Compound & Space group & Case & Theory & Remark & Result \\
\hline
GeHF⁺ formation from gas-phase GeH$_2$F (e⁻ + GeH$_2$F → GeHF⁺ + H + 2e⁻) & - & - & CCSD(T)//ωB97X-D3(BJ) & not checked against measurements & thermodynamic threshold (T = 0 K) 11.65 eV \\
isolated Rh adatom on clean β-Si$_3$N$_4$(0001) & - & - & PBEsol & the same calculation in r2SCAN+rVV10 missed its lab check on barriers; the surface is metastable, as it has a lower form & minimum activation energy for surface diffusion by hopping 2.365 eV \\
baddeleyite-type HfO$_2$ & - & Cr$_\text{Hf}$, charge -2, spin 2, about C1 symmetry, nucleus: O with 2 Hf at 1.99 to 2.07 Å and 1 Cr at 2.00 Å, 2.0 Å from the atom with the most spin & r²SCAN on HSE06 geometries & in a test radical the isotropic part was over 25% off the all-electron value & isotropic hyperfine parameter a for ¹⁷O 1.84 MHz; oxygen-17 anisotropic hyperfine constant b, defined by A∥ = a + 2b 0.41 MHz \\
Al(C$_2$H$_5$)$_3$* + ScCl$_3$* → Al(C$_2$H$_5$)$_3$Cl* + ScCl$_2$* on Al$_3$Sc(111) (Al/Sc termination) & - & - & RPBE//rev-vdW-DF2 & the saddle is only one stage's, and another may be higher; DFT didn't follow the whole path & activation energy relative to the separately adsorbed reactants 1.31 eV \\
amorphous SiO2 with 4.1 OH per nm² & - & reaction O-H* + GeH4 → O-GeH3* + H2, 1.45 nm² cell, gas at 10 Pa & transition-state theory on HSE06-D3(BJ)//r²SCAN+rVV10 & not checked against measurements; one patch of a glass that a learned potential made; the slab has a lower form & log10 of the rate coefficient for desorption of the gaseous product in s⁻¹ at 250 °C 12.8 \\
W & Im-3m & F migration by the interstitial mechanism, under 1 bar each of HF and H2, as if the solution stayed dilute and no compound formed & r²SCAN+rVV10 + harmonic transition-state theory on rescaled r²SCAN geometries and vibrations & not checked against measurements & common logarithm of the permeability coefficient in atoms per metre per second at 100 °C -63.1; common logarithm of the permeability coefficient in atoms per metre per second at 400 °C -27.2; common logarithm of the permeability coefficient in atoms per metre per second at 800 °C -10.5 \\
surface-fluorinated β-Ga$_2$O$_3$(010), 11.6 F nm⁻² & - & ligand transfer F* + AlCl(CH3)2 → Cl* + AlF(CH3)2, which hands Cl to a top Ga atom (originally bonded to 3 F and 2 O; already with 2 Cl in place of as many F), 1.37 nm^2 surface supercell & r²SCAN+rVV10 & not checked against measurements; other bonds change too; the surface is metastable, as it has a lower form & reaction energy from the separated reactants to the adsorbed products, before desorption -1.81 eV \\
Gd-doped wurtzite GaN with Gd on 33.3% of cation sites & - & (0001) film, biaxial strain ε = -2%, one quasi-random cation arrangement in a Ga$_{32}$Gd$_{16}$N$_{48}$ cell & PBEsol & the same calculation in r2SCAN+rVV10 missed its lab check & ε$_∞$,⊥ 6.81; high-frequency relative permittivity ε$_∞$ along c 6.89 \\
the gas-phase dissociative electron attachment e⁻ + ZnEt(OSiMe3) → ZnEt + OSiMe3⁻ & - & - & PBE0-D3(BJ)//ωB97X-D3(BJ) & not checked against measurements & thermodynamic threshold (T = 0 K) 1.62 eV \\
gas-phase reaction GeH3(OtBu) → GeH2(OtBu) + H & - & - & CCSD(T)//PBE0-D3(BJ) & - & bond dissociation energy at 298 K (as an enthalpy) 350.0 kJ/mol \\
wurtzite Al$_{0.67}$Sc$_{0.33}$N(0001) film sandwiched between two Mo(110) electrodes under short-circuit boundary conditions & - & 8 cation planes thick, ordered alloy with zigzag chains of the rarer cation, bcc Mo strained to fit the film, abrupt single-domain model, with 2/3 N added for each outermost cation at its top interface & LDA on r²SCAN+rVV10 geometries & not checked against measurements; an electrode reconstructed & ferroelectric modulation of the two-interface mean electron barrier (P↑ minus P↓) -0.18 eV; up-polarity energy with respect to down polarity -1.35 J m⁻² \\
the gas-phase dissociation AlMeI → AlMe + I & - & - & B2GP-PLYP-D3(BJ)//ωB97X-D3(BJ) & not checked against measurements & energy required to break the bond at T = 0 K 2.22 eV \\
gaseous BCl2(OtBu) & - & name: (tert-butoxy)dichloroborane & ωB97M-V//ωB97X-D3(BJ) & not checked against measurements & vertical IE 10.94 eV; IE_ad 10.11 eV \\
gas-phase dissociative electron attachment e⁻ + NEt3 → NEt2 + C2H5⁻ & - & parent molecule: triethylamine & PBE0-D3(BJ)//ωB97X-D3(BJ) & not checked against measurements & thermodynamic threshold (T = 0 K) 3.35 eV \\
surface step NH$_2$* + O* → NH* + OH* on the Al/Ir-terminated (110) face of IrAl & - & - & r²SCAN+rVV10//rev-vdW-DF2 & not checked against measurements & reaction energy for separately adsorbed reactants and products 0.16 eV \\
Al in place of one Si atom 2.7 Å below the Si-terminated hexagonal MoSi2(10-11) surface & - & - & rev-vdW-DF2 & - & Al height above the topmost atoms of the clean surface -2.74 Å; off-centre displacement of the aluminum atom 0.03 Å; nearest Al–Si separation 2.57 Å; nearest Al–Mo separation 2.58 Å; AIM atomic charge q_Al 1.64 e; Δr$_{max}$ (host atoms) 0.07 Å \\
CpH adsorbed on bare Ru(0001) & - & undissociated, 0.99 molecules/nm² & r²SCAN+rVV10 & - & deformation energy of the substrate 0.25 eV; adsorbate strain energy (distortion/interaction analysis) 1.25 eV; adsorbate-surface interaction energy relative to the deformed fragments -4.19 eV; dispersion component of the adsorption energy from the nonlocal correlation functional -0.62 eV \\
amorphous In-Ga-Zn oxide (In:Ga:Zn = 4:1:1) & - & In atom (bonded to 5 O at 2.04 to 2.26 Å), defect-free, quenched sample 1 & LAK on r²SCAN geometries & such values missed their lab check, which had only other elements; a learned potential made the glass & ¹¹⁵In nuclear quadrupole coupling constant (C_Q) 224 MHz \\
detachment of CH$_2$CHCCH$_2$ from surface-bound Ir(CH$_2$CHCCH$_2$), with both CH$_2$CHCCH$_2$ and Ir staying adsorbed, on Ir(111) & - & - & rev-vdW-DF2 & this method puts whole depositions too far uphill & reaction energy for separately adsorbed reactants and products -0.07 eV \\
the transition state of the gas-phase oxidative addition Rh(Me-amd)(CO)2 + HCl → RhH(Me-amd)Cl(CO)2 & - & singlet path; Me-amd: N,N'-dimethylacetamidinate & ωB97X-D3(BJ) & - & imaginary-mode wavenumber (magnitude) 677 1/cm; Σq_Hirshfeld (atoms of reactant 1) 0.27 e \\
adsorbed cyclo[C(CH$_2$CH$_3$)(SiH$_3$)CHCHCHCH] on the Ru/Si-terminated CsCl-type RuSi(110) surface & - & - & rev-vdW-DF2 & - & shortest Si–Ru bond length between adsorbate and surface 2.44 Å; shortest Si(adsorbate)–Si(surface) bond length 2.66 Å; shortest H–Ru bond length between adsorbate and surface 1.69 Å; shortest C–Ru bond length between adsorbate and surface 2.26 Å; length of the longest C-C bond within the adsorbed species 1.57 Å; adsorbate C–Si bond length 1.96 Å \\
gas-phase reaction Si(CH3)3(OCH3) + SiH(OSiH3)3 → Si(CH3)3(Si(OSiH3)3) + CH3OH & - & second reactant: a molecular model of a hydride; surface modeled: silica & r²SCAN-D4//ωB97X-D3(BJ) & not checked against measurements & Δ$_r$H(298 K) 118.3 kJ/mol \\
amorphous 1:2:1 indium-gallium-zinc oxide & - & O atom (neighbours Ga at 1.85 Å (which has 4 O), Zn at 1.94 Å (5 O), In at 2.10 Å (6 O); H at 2.10 Å; 2.1 Å from the defect) at interstitial H (charge 0; as unbonded H; nearest metals Zn at 2.3 Å, Ga at 2.5 Å, Zn at 2.7 Å, Ga at 2.7 Å and In at 2.7 Å) & HSE06 on r²SCAN geometries & a learned potential made the glass; this form is never the stable one in HSE06 & one-third of the trace of the ¹⁷O hyperfine tensor -68.0 MHz; principal value of A(¹⁷O) with the smallest magnitude -51.0 MHz; intermediate-magnitude principal component of the oxygen-17 hyperfine interaction -51.0 MHz; principal value of A(¹⁷O) with the largest magnitude -102 MHz \\
O atom loss from gaseous WOCl$_4$(OH$_2$) to form WCl$_4$(OH$_2$) & - & - & r²SCAN-D4//ωB97X-D3(BJ) & not checked against measurements & energy required to break the bond at T = 0 K 6.31 eV \\
gas-phase reaction GaH → Ga + H & - & - & PBE0-D3(BJ) & - & R(Ga-H_LG) in the reactant, LG = leaving group 1.674 Å; total bond order to the leaving ligand (Wiberg-Mayer analysis) 0.96; reciprocal of the compliance constant of the bond that breaks 145 N/m; QTAIM charge of the leaving ligand in the reactant -0.51 e; electronic bond dissociation energy without fragment relaxation 275 kJ/mol \\
4H-SiC & - & C$_\text{i}$–H$_\text{i}$ center, lowest-energy configuration for each charge state & HSE06 & not checked against measurements & acceptor ionization energy (-1/0) 2.60 eV; pressure coefficient of the (0/-1) transition level relative to the valence band maximum -5 meV/GPa; rate of change with pressure of E$_C$ − E$_T$ for the (0/-1) level 7 meV/GPa \\
vapor-phase ligand metathesis of SiH$_3$N(CH$_3$)$_2$ with SiCl$_4$ giving SiH$_2$ClN(CH$_3$)$_2$ and SiHCl$_3$ & - & - & ωB97X-D3(BJ) & - & entropy of activation at 298 K with respect to the free reactants (singlet channel, 1 bar standard state) -172.9 J/(mol K); zero-point energy correction to the activation enthalpy from separated reactants (singlet pathway) 8.6 kJ/mol \\
the 180° domain wall on (10-10) in wurtzite Al0.741Zn0.130Hf0.130N & - & the zigzag inversion boundary IDB*, one random arrangement of 216 sites & LDA on r²SCAN+rVV10 geometries & not checked against measurements & domain wall formation energy per unit area 188 mJ/m²; mean barrier for uniform one-step translation of the domain wall without kinks or nuclei 348 mJ/m² \\
amorphous 2:2:1 indium-gallium-zinc oxide & - & In atom (bonded to 6 O at 2.07 to 2.62 Å), undefected host, quenched structure no. 4 & LAK on r²SCAN geometries & such values missed their lab check, which had only other elements; a learned potential made the glass & ¹¹⁵In nuclear quadrupole coupling constant (C_Q) 205 MHz \\
NH$_2$NH* → NH$_2$N* + H* on Mo(110) & - & - & r²SCAN+rVV10//rev-vdW-DF2 & not checked against measurements & reaction energy for separately adsorbed reactants and products -0.73 eV \\
MoH & P63/mmc & - & r²SCAN+rVV10//rev-vdW-DF2 & not checked against measurements & formation energy per atom -0.01 eV per atom \\
anatase TiO$_2$ & - & Al$_\text{Ti}$, charge +1, spin 1, about Cs symmetry, nucleus: Al with 6 O at 1.87 to 2.06 Å, part of the defect, 1.98 Å from the atom with the most spin & DD-PBE0 on HSE06 geometries & a lower, rearranged state exists; the sign means little, as η is near 1 & ²⁷Al nuclear quadrupole coupling constant (NQCC) 4.26 MHz \\